First-principles data

When InGa2P3 (space group I-4m2, no. 119) is calculated with DFT-PBEsol, the density is 4.412 g/cc, the average nearest-neighbor distance is 2.395 Å, the cell parameter a is 3.941 Å, the cell length c is 16.82 Å and the mean distance between the phosphorus site and the 4 closest atoms is 2.420 Å.